DFT results

Formula & Symmetry & Case & Theory & ²⁷Al quadrupolar coupling constant [MHz] & net spin within the atom's Voronoi cell [electrons] \\
\hline
alpha-aluminum oxide & No. 167 & substitutional carbon on the oxygen site (C$_\text{O}$), charge 0, spin 1, about C2 symmetry, nucleus: Al with 5 O at 1.86 to 1.99 Å and 1 C at 1.94 Å, 1.94 Å from the atom with the most spin, mean of 2 alike & DD-PBE0 on HSE06 geometries & -10.5 & 0.032 \\